Calculated properties

According to hybrid DFT (HSE06), Ba2FeInO6 (space group Fm-3m) (remark: not the ground state) has a volume of 13.1 Å³/atom.
According to DFT (r2SCAN), cubic KNaBaSn (space group F4̄3m, No. 216) has a hole effective mass (harmonic mean over directions) of 0.570 m_e.
At the hybrid DFT (HSE06) level, CdHgZn5Te7 (space group R3m) shows an electron band mass of 0.10 m_e.
According to DFT (r2SCAN), WZ AlAs (-1.2% uniaxial strain along [0001]) has a mean lateral strain ε_lat of 0.227 %.
According to HSEsol, Al3NP2 (space group P63mc) (at 2.5 GPa) has a calculated energy gap of 0.88 eV.
At the DFT (r2SCAN) level, trigonal Ba₂CaMg₆Sb₆ (space group P3̄1m, No. 162) shows a hole effective mass (harmonic mean over directions) of 0.260 m_e, a maximum zone-centre vibrational frequency of the computational cell of 251.9 cm^-1 and an energy relative to the composition-weighted average of CaMg₂Sb₂ and BaMg₂Sb₂ in their P3̄m1 forms of 14.92 meV per atom.
According to hybrid DFT (HSE06), rhombohedral InGa₅Sb₆ (space group R3, No. 146) (-1% biaxial strain in the (0001) plane) has a volume of 29.3 Å³/atom.
According to DFT (PBEsol), trigonal GaAlBP₃ (space group P3m1, No. 156) has a hole effective mass (harmonic mean over directions) of 0.274 m_e, a G_Hill of 60.14 GPa, a Young's modulus E in the Hill approximation of 150.1 GPa, an elastic stiffness c11 of 174.1 GPa and an elastic stiffness c12 of 52.18 GPa.
According to r²SCAN+rVV10, W2Cr3Mo (space group Amm2) has a ΔEf of 0.20 eV/atom.
According to PBEsol+SOC, tetragonal Gd₂AsN (space group P4/mmm, No. 123) has a net magnetization of 3.47 μ_B/atom.
According to DFT (PBEsol), In3GaP2Sb2 (space group C2) (remark: without LO-TO splitting) has an ω_max(Γ) of 332 cm^-1.
At the hybrid DFT (HSE06) level, tetragonal Ga₄AsBi₃ (space group I4̄2m, No. 121) (on the lattice of Ga4AsSb3) shows a calculated energy gap of 0.00 eV.